[DFT-PBEsol] Y2RhZn6 (P-3m1), (11-20) surface, 8.4 Å film: calculated VBM–CBM gap = 0.00 eV
[MVS] Y₂S₂Se(010) surface (Immm, #71), film thickness 10.7 Å: EA = 3.51 eV
[rev-vdW-DF2] B₃N₂P(100) surface (I4̄m2, #119), film thickness 8.3 Å: EA = 4.57 eV
[hybrid DFT (HSE06)] VNi₂Al (P4/mmm, #123) (remark: doubtful: it includes the strain energy of another functional's geometry): heat of formation = -0.35 eV atom⁻¹
[rev-vdW-DF2] MnCoPtGa(110) surface (F4̄3m, #216), film thickness 8.4 Å: magnetic moment per atom = 1.19 μB per atom
[rev-vdW-DF2] Ta₃V₂N₅ (P6̄m2, #187), neutral point defect Va_Ta (site 1 of 2), 40 atoms per supercell: mean density of states in a window of roughly ±0.4 eV centred on E_F = 0.225 states/eV per atom
[DFT (r2SCAN)] Pd₂AuAg₂In₂(100) surface (C2/m, #12), film thickness 13.7 Å: specific surface energy = 1.01 J m-2
[SevenNet-l3i5 (machine-learned potential)] Ag5F3Br2 (C2/m) (remark: doubtful: it relaxed to a cell whose proportions differ from the given one's by over 8%): B_0 = 47 GPa